Simulation summary

At the r2SCAN level, rhombohedral Sc₃HfAl₈ (R3m, #160) shows a unscreened plasma energy of free electrons of 3.31 eV, a least unscreened plasma energy over polarisations of 2.88 eV, a lowest plasmon of 15.37 eV, a sunlight absorbed by an opaque piece of 40 %, a daylight through a 10 nm film of 14 % and a width of hyperbolic range of 0.00 eV.
According to r2SCAN, tetragonal Hf₂Pt₃Cu (P4mm, #99) has a unscreened plasma energy of free electrons of 4.66 eV, a least unscreened plasma energy over polarisations of 3.88 eV, a lowest plasmon of 12.07 eV, a sunlight absorbed by an opaque piece of 53 %, a daylight through a 10 nm film of 36 % and a width of hyperbolic range of 0.00 eV.
According to r2SCAN, hexagonal IrPtZn₄Si₂ (P6̄m2, #187) has a unscreened plasma energy of free electrons of 5.12 eV, a least unscreened plasma energy over polarisations of 1.68 eV, a lowest plasmon of 18.08 eV, a sunlight absorbed by an opaque piece of 50 %, a daylight through a 10 nm film of 33 % and a width of hyperbolic range of 0.32 eV.
At the r2SCAN level, Mn2Ni3As (R-3m) shows a unscreened plasma energy of free electrons of 4.41 eV, a least unscreened plasma energy over polarisations of 3.35 eV, a lowest plasmon of 18.83 eV, a plasmonic quality −ε1/ε2 at 633 nm of 0.26, a sunlight absorbed by an opaque piece of 41 % and a daylight through a 10 nm film of 27 %.
According to r2SCAN, orthorhombic AgZn₁₄Ga (Amm2, #38) has a unscreened plasma energy of free electrons of 7.87 eV, a least unscreened plasma energy over polarisations of 7.24 eV, a lowest plasmon of 12.01 eV, a plasmonic quality −ε1/ε2 at 633 nm of 0.65, a sunlight absorbed by an opaque piece of 21 % and a daylight through a 10 nm film of 8 %.
According to r2SCAN, monoclinic SrPd₂Sb₂ (P2₁/m, #11) has a unscreened plasma energy of free electrons of 4.01 eV, a least unscreened plasma energy over polarisations of 2.41 eV, a lowest plasmon of 13.37 eV, a plasmonic quality −ε1/ε2 at 633 nm of 0.83, a sunlight absorbed by an opaque piece of 39 % and a daylight through a 10 nm film of 56 %.
According to r2SCAN, tetragonal HfZrAg₄ (P4/mmm, #123) has a unscreened plasma energy of free electrons of 3.08 eV, a least unscreened plasma energy over polarisations of 2.53 eV, a lowest plasmon of 11.09 eV, a sunlight absorbed by an opaque piece of 46 %, a daylight through a 10 nm film of 23 % and a width of hyperbolic range of 0.00 eV.
According to r2SCAN, hexagonal YNiPtGa (P6₃mc, #186) has a unscreened plasma energy of free electrons of 4.85 eV, a least unscreened plasma energy over polarisations of 4.09 eV, a lowest plasmon of 3.47 eV, a width of clear window above plasmon of 0.00 eV, a plasmonic quality −ε1/ε2 at 633 nm of 0.39 and a sunlight absorbed by an opaque piece of 38 %.
At the r2SCAN level, hexagonal Zr₂NbZn₆ (P6/mmm, #191) shows a unscreened plasma energy of free electrons of 3.44 eV, a least unscreened plasma energy over polarisations of 2.90 eV, a lowest plasmon of 15.77 eV, a sunlight absorbed by an opaque piece of 47 %, a daylight through a 10 nm film of 26 % and a width of hyperbolic range of 0.00 eV.
At the r2SCAN level, rhombohedral YSc₃Pd₈Sn₄ (R3̄m, #166) shows a unscreened plasma energy of free electrons of 3.99 eV, a least unscreened plasma energy over polarisations of 3.61 eV, a lowest plasmon of 12.96 eV, a plasmonic quality −ε1/ε2 at 633 nm of 0.37, a sunlight absorbed by an opaque piece of 46 % and a daylight through a 10 nm film of 42 %.
At the r2SCAN level, orthorhombic Ca₃Ag₂In₉ (Immm, #71) shows a unscreened plasma energy of free electrons of 3.43 eV, a least unscreened plasma energy over polarisations of 2.63 eV, a lowest plasmon of 11.35 eV, a plasmonic quality −ε1/ε2 at 633 nm of 0.23, a sunlight absorbed by an opaque piece of 34 % and a daylight through a 10 nm film of 15 %.
According to r2SCAN, ZrNi4Ir (F-43m) has a unscreened plasma energy of free electrons of 3.00 eV, a lowest plasmon of 15.78 eV, a plasmonic quality −ε1/ε2 at 633 nm of 0.05, a sunlight absorbed by an opaque piece of 36 %, a daylight through a 10 nm film of 17 % and a mean interband ε2 from 800 to 2500 nm of 68.
At the r2SCAN level, Hf5Al (Cmmm) shows a unscreened plasma energy of free electrons of 3.24 eV, a least unscreened plasma energy over polarisations of 3.11 eV, a lowest plasmon of 17.13 eV, a plasmonic quality −ε1/ε2 at 633 nm of 0.29, a sunlight absorbed by an opaque piece of 39 % and a daylight through a 10 nm film of 25 %.
At the r2SCAN level, orthorhombic ZrGaAl (Pnma, #62) shows a unscreened plasma energy of free electrons of 2.44 eV, a least unscreened plasma energy over polarisations of 2.36 eV, a lowest plasmon of 15.89 eV, a sunlight absorbed by an opaque piece of 45 %, a daylight through a 10 nm film of 20 % and a width of hyperbolic range of 0.00 eV.
According to r2SCAN, orthorhombic Mo₂IrB₂ (Immm, #71) has a unscreened plasma energy of free electrons of 4.82 eV, a least unscreened plasma energy over polarisations of 4.08 eV, a plasmonic quality −ε1/ε2 at 633 nm of 0.06, a sunlight absorbed by an opaque piece of 37 %, a daylight through a 10 nm film of 16 % and a width of hyperbolic range of 0.00 eV.
According to r2SCAN, Sc4Cu2Ga5 (P2/m) has a unscreened plasma energy of free electrons of 4.25 eV, a least unscreened plasma energy over polarisations of 3.45 eV, a lowest plasmon of 14.08 eV, a plasmonic quality −ε1/ε2 at 633 nm of 0.10, a sunlight absorbed by an opaque piece of 40 % and a daylight through a 10 nm film of 30 %.
According to r2SCAN, IrCu2Ga8 (C2/m) has a unscreened plasma energy of free electrons of 5.79 eV, a least unscreened plasma energy over polarisations of 3.82 eV, a lowest plasmon of 14.96 eV, a plasmonic quality −ε1/ε2 at 633 nm of 0.28, a sunlight absorbed by an opaque piece of 29 % and a daylight through a 10 nm film of 15 %.
At the r2SCAN level, rhombohedral LaPd₆B (R3̄m, #166) shows a unscreened plasma energy of free electrons of 3.32 eV, a least unscreened plasma energy over polarisations of 2.82 eV, a lowest plasmon of 8.88 eV, a plasmonic quality −ε1/ε2 at 633 nm of 0.03, a sunlight absorbed by an opaque piece of 46 % and a daylight through a 10 nm film of 30 %.
According to r2SCAN, orthorhombic Ca₆Ni₂Au (Immm, #71) has a unscreened plasma energy of free electrons of 2.43 eV, a lowest plasmon of 10.01 eV, a plasmonic quality −ε1/ε2 at 633 nm of 0.69, a sunlight absorbed by an opaque piece of 37 %, a daylight through a 10 nm film of 40 % and a width of hyperbolic range of 0.00 eV.
At the r2SCAN level, CaLaNi6Pd2B2 (P6/mmm) shows a unscreened plasma energy of free electrons of 3.67 eV, a least unscreened plasma energy over polarisations of 3.19 eV, a lowest plasmon of 8.27 eV, a sunlight absorbed by an opaque piece of 42 %, a daylight through a 10 nm film of 26 % and a width of hyperbolic range of 0.00 eV.
At the r2SCAN level, orthorhombic AuZn₂ (Cmcm, #63) shows a unscreened plasma energy of free electrons of 8.28 eV, a least unscreened plasma energy over polarisations of 7.66 eV, a lowest plasmon of 10.93 eV, a plasmonic quality −ε1/ε2 at 633 nm of 1.0, a sunlight absorbed by an opaque piece of 22 % and a daylight through a 10 nm film of 19 %.
At the r2SCAN level, hexagonal Ca₃Pt₂In₃ (P6̄2m, #189) shows a unscreened plasma energy of free electrons of 4.44 eV, a least unscreened plasma energy over polarisations of 3.97 eV, a lowest plasmon of 11.70 eV, a plasmonic quality −ε1/ε2 at 633 nm of 0.90, a sunlight absorbed by an opaque piece of 31 % and a daylight through a 10 nm film of 39 %.
According to r2SCAN, hexagonal HfZrCS (P6₃mc, #186) has a unscreened plasma energy of free electrons of 3.34 eV, a least unscreened plasma energy over polarisations of 2.51 eV, a lowest plasmon of 21.30 eV, a plasmonic quality −ε1/ε2 at 633 nm of 0.14, a sunlight absorbed by an opaque piece of 46 % and a daylight through a 10 nm film of 41 %.
According to r2SCAN, monoclinic Pd₂Cu₂Ag₂Au (C2/m, #12) has a unscreened plasma energy of free electrons of 6.00 eV, a least unscreened plasma energy over polarisations of 5.64 eV, a plasmonic quality −ε1/ε2 at 633 nm of 0.60, a sunlight absorbed by an opaque piece of 32 %, a daylight through a 10 nm film of 31 % and a width of hyperbolic range of 0.00 eV.
According to r2SCAN, orthorhombic Hf₄GaC₂ (Cmcm, #63) has a unscreened plasma energy of free electrons of 3.68 eV, a least unscreened plasma energy over polarisations of 2.69 eV, a lowest plasmon of 19.22 eV, a sunlight absorbed by an opaque piece of 52 %, a daylight through a 10 nm film of 33 % and a width of hyperbolic range of 0.00 eV.
According to r2SCAN, tetragonal HfCuSiAs (P4/nmm, #129) has a unscreened plasma energy of free electrons of 3.54 eV, a least unscreened plasma energy over polarisations of 1.98 eV, a lowest plasmon of 18.82 eV, a sunlight absorbed by an opaque piece of 50 %, a daylight through a 10 nm film of 24 % and a width of hyperbolic range of 0.00 eV.
At the r2SCAN level, orthorhombic sodium thallide (Cmcm, #63) shows a unscreened plasma energy of free electrons of 5.11 eV, a least unscreened plasma energy over polarisations of 2.80 eV, a lowest plasmon of 9.46 eV, a plasmonic quality −ε1/ε2 at 633 nm of 1.9, a sunlight absorbed by an opaque piece of 26 % and a daylight through a 10 nm film of 44 %.
At the r2SCAN level, orthorhombic ScMg₅Ga₆ (Immm, #71) shows a unscreened plasma energy of free electrons of 6.28 eV, a least unscreened plasma energy over polarisations of 6.09 eV, a lowest plasmon of 13.52 eV, a plasmonic quality −ε1/ε2 at 633 nm of 0.96, a sunlight absorbed by an opaque piece of 24 % and a daylight through a 10 nm film of 19 %.
According to r2SCAN, tetragonal YIrC (P4₂/mmc, #131) has a unscreened plasma energy of free electrons of 4.94 eV, a least unscreened plasma energy over polarisations of 2.88 eV, a lowest plasmon of 16.62 eV, a plasmonic quality −ε1/ε2 at 633 nm of 0.08, a sunlight absorbed by an opaque piece of 45 % and a daylight through a 10 nm film of 33 %.
At the r2SCAN level, tetragonal AgGaSn (P4/nmm, #129) shows a unscreened plasma energy of free electrons of 7.97 eV, a least unscreened plasma energy over polarisations of 5.88 eV, a lowest plasmon of 12.61 eV, a plasmonic quality −ε1/ε2 at 633 nm of 1.2, a sunlight absorbed by an opaque piece of 18 % and a daylight through a 10 nm film of 15 %.
At the r2SCAN level, orthorhombic HfTiSi₂ (Pmn2₁, #31) shows a unscreened plasma energy of free electrons of 2.58 eV, a lowest plasmon of 18.91 eV, a sunlight absorbed by an opaque piece of 45 %, a daylight through a 10 nm film of 27 %, a width of hyperbolic range of 0.00 eV and a mean interband ε2 from 800 to 2500 nm of 40.
According to r2SCAN, orthorhombic Y₂Co₅B₄ (Fmmm, #69) has a unscreened plasma energy of free electrons of 2.58 eV, a least unscreened plasma energy over polarisations of 2.22 eV, a lowest plasmon of 16.34 eV, a plasmonic quality −ε1/ε2 at 633 nm of 0.02, a sunlight absorbed by an opaque piece of 46 % and a daylight through a 10 nm film of 29 %.